First-principles data

According to Boltzmann transport at a constant relaxation time (r²SCAN's bands fitted to HSE06's, with spin-orbit coupling), tetragonal SnMgP$_2$ in I-42d (temperature: 900, bands: hse06, doping: 20) has a p-type Seebeck coefficient S (CRTA, p = 10²⁰ cm⁻³, T = 900 K) of 324 uV/K, an inertial (conductivity) effective mass at 900 K with 10²⁰ holes/cm³ of 0.78 m_e, a p-type N$_v$*K* at 900 K and a carrier density of 10²⁰ cm⁻³ of 3.8, a power factor S²σ at optimal hole doping at 900 K for a relaxation time of 10 fs of 74.4 μW/(cm K²), a peak thermoelectric power factor (PF) for holes along the most favourable axis at 900 K with a constant relaxation time of 10 fs of 80.3 μW/(cm K²) and a thermoelectric power factor (PF) anisotropy ratio, best/worst axis, with hole doping optimised for the best axis (T = 900 K) of 1.1. At the DD-r²SCANH with spin-orbit coupling level, Cu2AlBS4 in I-4 shows a calculated energy band gap of 3.15 eV.